rock-salt TiN (Fm-3m), at 1.5 GPa by RPBE -> theoretical band gap 0.0 eV; vs experiment: TiN (rock-salt (B1), Fm-3m) at ambient pressure: band gap 0 eV (a metal, no gap)